First-principles data

formula; symmetry; case; theory; remark; result
AlN; P63mc; ordered alloy with Ga on 1 of 8 Al sites, wurtzite structure, neutral Al7GaN8 cell of symmetry P3m1, in shear on (10-10) along [-12-10], other stresses relaxed; HSE06 on r²SCAN geometries; "not checked against measurements; earlier instabilities weren't tested"; τ_ideal (est. at r2SCAN γ_peak) 19.6 GPa
Si; Fd-3m; ordered alloy with Zn on 1 of 16 Si sites, neutral Si15Zn cell of symmetry F-43m, in shear on (111) along [11-2], other stresses relaxed; PBEsol; "not checked against measurements; earlier instabilities weren't tested"; "ideal shear strength (ISS) taken as the first peak in true stress 5.65 GPa; critical engineering shear strain at the stress peak 28 %; relative change in ideal shear strength τ_max vs. the pure host -15.7 %"
gallium nitride; #186; ordered substitutional alloy with In occupying 1/2 of the Ga sites, wurtzite structure, neutral GaInN2 cell of symmetry P3m1, In fills whole (0001) planes, in shear on (10-10) along [-12-10], other stresses relaxed; RPBE; "not checked against measurements; earlier instabilities weren't tested"; "ideal shear strength (ISS) taken as the first peak in true stress 11.5 GPa; critical engineering shear strain at the stress peak 28 %; relative change in ideal shear strength τ_max vs. the pure host -38.2 %"